According to r2SCAN, AlAs (space group F-43m) doped with Zn to 1.4×10²¹ cm⁻³ (6.25% substitution of Al) (periodic neutral impurities, r2SCAN lattice of the undoped host, spin-orbit coupling neglected) (remark: the same calculation in HSE06 missed its lab check) has a computed change in the band gap (undoped host with as many holes in jellium) of 0.049 eV, an optical effective mass (undoped host with as many holes in jellium) of 0.583 m_e and a unscreened plasma energy (undoped host with as many holes in jellium) of 1.80 eV.